{"compound": "Y3Pt2PdIn2Sn(0 1 0)", "space_group": "Amm2", "system": "t_film = 13.3 Å", "method": "r²SCAN", "E_vac − EF [eV]": 3.6}
{"compound": "Ba3HfTi2O9", "space_group": "P-3m1", "system": "Ga-on-Ti substitution (GaTi), 1 in every 6 substituted", "method": "SCAN+rVV10", "remark": "doubtful: it includes the strain energy of another functional's geometry", "substitution energy [eV]": 6.4}
{"compound": "2H-AuAlO2", "space_group": "P63/mmc", "method": "PBEsol", "me* [mₑ]": 0.56}
{"compound": "W3Al8(1 0 0)", "space_group": "C2/m", "system": "t_film = 4.5 Å", "method": "HSE03", "E_vac − EF [eV]": 4.1}
{"compound": "Zr2GaN", "space_group": "R-3m", "method": "HSEsol", "mean density of states in a window of roughly ±0.4 eV centred on EF [states/eV per atom]": 0.304}
{"compound": "CaRhSb2", "space_group": "P4/nmm", "method": "HSE06", "remark": "doubtful", "mean density of states in a window of roughly ±0.2 eV centred on EF [states/eV per atom]": 0.469}
{"compound": "ordered Sc3.5Ga1.5N", "space_group": "Cmmm", "method": "r²SCAN", "mean density of states in a window of roughly ±0.4 eV centred on EF [states/eV per atom]": 0.438}
{"compound": "KNa2NiO2", "space_group": "I4/mmm", "system": "Sn-on-Ni substitution (SnNi), 1 in every 5 substituted", "method": "r²SCAN", "remark": "doubtful: the cells may be in different spin or electronic states, so their differences needn't come from the stated change", "unit-cell parameter a [Å]": 4.729, "c-axis length [Å]": 9.158, "average distance from the dopant site to its 2 nearest neighbors [Å]": 1.995, "ΔV_atom/V_atom [%]": 5.867}
{"compound": "Ti5Ir6Zn", "space_group": "C2/m", "method": "r²SCAN", "unit-cell parameter a [Å]": 7.979, "lattice constant b [Å]": 12.42, "c-axis length [Å]": 4.148}
{"compound": "Sr3Ag2Zn2P4", "space_group": "P-3m1", "system": "neutral vacancy on the Ag sublattice (VAg), 33-atom supercell, elemental reference states", "method": "r²SCAN", "E_f [eV]": 0.4}
{"compound": "Lu2ZrO5", "system": "(001) film, about 11 Å thick (on the ordered crystal's own axes), with La for the outermost Lu", "method": "HSE12s+SOC", "calculated Eg [eV]": 3.3}
{"compound": "SrCo2Ga9", "space_group": "P6/mmm", "system": "Pd-on-Co substitution (PdCo), 1 in every 4 substituted", "method": "r²SCAN+SOC", "mean density of states in a window of roughly ±0.4 eV centred on EF [states/eV per atom]": 0.247}